Computed values

1. NV⁻ in 3C-SiC with side Sn and back Sn, 2% ¹³C and 2.5% ²⁹Si: VASP (HSE06) and PyCCE isotropic hyperfine coupling of ¹³C at C1 134 MHz, mean number of nuclear memory spins per centre 0.387, inhomogeneous dephasing time T2* 2.28 µs
2. NV⁻ in diamond with side Si at (+1, +1, +0.5)% strain: r2SCAN hyperfine tensor with core polarisation isotropic hyperfine coupling of ¹³C at C1 138 MHz